Simulation summary

We ran r2SCAN shifted to the HSE06 gap on trigonal As2CdO6 (space group P-31m, No. 162) and found that its onset of direct absorption at 1 per μm is 4.70 eV, its computed onset above band gap is 0.50 eV, its onset of direct absorption at 10 per μm is 5.70 eV, its direct absorption at 589 nm is 0.00 per μm and its efficiency of an ideal solar cell 0.5 μm thick by direct absorption is 0.0 %.

We ran r2SCAN+rVV10 on monoclinic Cr2Se6Tl3U (space group C2/m, No. 12) and found that its mean Bader basin volume (Tl) is 29.2 Å³, its mean Bader basin volume (Cr) is 11.5 Å³, its mean Bader basin volume (U) is 20.7 Å³ and its mean Bader basin volume (Se) is 28.6 Å³.

We ran r2SCAN meta-GGA on rhombohedral Ca3GaNi8 (space group R3m, No. 160) (remark: metallic, and in good metals electrons carry most of the heat) and found that its bulk over shear modulus is 2.81, its longitudinal sound speed is 5.08 km/s, its transverse sound speed is 2.50 km/s, its mean sound speed is 2.80 km/s, its Debye temperature is 345 K and its minimum lattice thermal conductivity is 0.96 W/(m K).

When Pb2TeS (space group R-3m) is calculated with r2SCAN+rVV10, the mean electron effective mass is 0.18 m_e.

We ran r2SCAN+rVV10 on monoclinic C10H10Br2O2 (space group Cc, No. 9) and found that its shear modulus is 4.6 GPa, its Young's modulus is 12.3 GPa, its Poisson ratio is 0.33, its density is 2.07 g/cm³, its hydrostatic bulk modulus is 11.1 GPa and its universal anisotropy index is 3.1.

We ran r2SCAN+rVV10 on rhombohedral Ac2Ni2Se (space group R-3m, No. 166) and found that its mean Bader basin volume (Ac) is 26.2 Å³, its mean Bader basin volume (Ni) is 19.4 Å³ and its mean Bader basin volume (Se) is 34.3 Å³.

We ran r2SCAN+U on triclinic La5Mo2O12 (space group P1, No. 1) and found that its net magnetic moment is 0.00 μB/atom.

When C7H9ClN4O (space group P-1) is calculated with r2SCAN+rVV10 shifted to the HSE06 gap, the refractive index at 589 nm (at 47° from a) is 1.55, the refractive index at 589 nm (at 23° from c) is 1.85 and the refractive index at 589 nm (at 43° from a) is 2.01.